{"formula": "Ga2CoZr6", "sg": "P-62m", "xc": "r2SCAN", "principal component of the electric field gradient at the cobalt site [×10²¹ V/m²]": 9.27, "EFG asymmetry parameter η at the Co site": 0.00, "magnitude of the Co quadrupole coupling constant [MHz]": 94.1, "highest ν_NQR(Co) [MHz]": 20.2, "principal component of the electric field gradient at the gallium site [×10²¹ V/m²]": 9.22, "EFG asymmetry parameter η at the Ga site": 0.00}
{"formula": "CuNi2Ta", "sg": "Pmmn", "xc": "r2SCAN", "principal component of the electric field gradient at the tantalum site [×10²¹ V/m²]": -4.72, "EFG asymmetry parameter η at the Ta site": 0.51, "magnitude of the Ta quadrupole coupling constant [MHz]": 362, "highest ν_NQR(Ta) [MHz]": 75.5, "principal component of the electric field gradient at the nickel site [×10²¹ V/m²]": 2.43, "EFG asymmetry parameter η at the Ni site": 0.94}
{"formula": "Bi2CaO6", "sg": "P4_2/mnm", "xc": "r2SCAN", "principal component of the electric field gradient at the calcium site [×10²¹ V/m²]": 2.37, "EFG asymmetry parameter η at the Ca site": 0.32, "magnitude of the Ca quadrupole coupling constant [MHz]": 2.34, "highest ν_NQR(Ca) [MHz]": 0.496, "principal component of the electric field gradient at the bismuth site [×10²¹ V/m²]": -10.2, "EFG asymmetry parameter η at the Bi site": 0.70}
{"formula": "Fe3O2(BO3)", "sg": "P2/m", "xc": "r2SCAN+U", "principal component of the electric field gradient at the boron site [×10²¹ V/m²]": 2.65, "EFG asymmetry parameter η at the B site": 0.04, "magnitude of the B quadrupole coupling constant [MHz]": 2.60, "highest ν_NQR(B) [MHz]": 1.30}